{"formula": "reaction Ru(C2H5)Cp(CO)2* → Ru(C2H4)Cp(CO)2* + H* on Ru(0001) precovered with 1.9 (Cp) per nm²", "case": "cell cross-section 1.59 nm^2", "xc": "harmonic transition-state theory on r2SCAN+rVV10//rev-vdW-DF2", "remark": "the same calculation in rev-vdW-DF2 missed its lab check on clean surfaces' barriers; may be too fast, as any rise to the separated fragments isn't counted", "base-10 logarithm of the forward reaction rate constant in s⁻¹ at 200 °C": 4.7, "base-10 logarithm of the forward reaction rate constant in s⁻¹ at 300 °C": 6.1, "base-10 logarithm of the forward reaction rate constant in s⁻¹ at 400 °C": 7.2, "log10 of the reactive sticking coefficient at 300 °C, neglecting site blocking by the layer": 0.0}
{"formula": "reaction MoO2(acac)2* → MoO2(CH3C(O)CC(CH3)O)(acac)* + H* on Mo(110) precovered with 9.1 H per nm²", "case": "1.75 nm² cell, acac: acetylacetonate", "xc": "harmonic transition-state theory on optB88-vdW//rev-vdW-DF2", "remark": "the same calculation in rev-vdW-DF2 missed its lab check on clean surfaces' barriers; may be too fast, as any rise to the separated fragments isn't counted", "base-10 logarithm of the forward reaction rate constant in s⁻¹ at 200 °C": 7.0, "base-10 logarithm of the forward reaction rate constant in s⁻¹ at 300 °C": 8.0, "base-10 logarithm of the forward reaction rate constant in s⁻¹ at 400 °C": 8.8, "log10 of the reactive sticking coefficient at 300 °C, neglecting site blocking by the layer": 0.0}
{"formula": "Rh(111) surface reaction step Al(CH3)3(s) + RhCl(CO)2(s) → Al(CH3)3Cl(s) + Rh(CO)2(s), with (s) denoting an adsorbed surface species", "xc": "harmonic transition-state theory on r2SCAN+rVV10//rev-vdW-DF2", "remark": "the same calculation in rev-vdW-DF2 missed its lab check on barriers; only an estimate, as no saddle converged; the slab's lower magnetic state isn't used", "common logarithm of the rate constant of the forward reaction in s⁻¹ per site, at 200 °C and unit coverages": -0.2, "common logarithm of the rate constant of the forward reaction in s⁻¹ per site, at 300 °C and unit coverages": 2.2, "common logarithm of the rate constant of the forward reaction in s⁻¹ per site, at 400 °C and unit coverages": 3.9}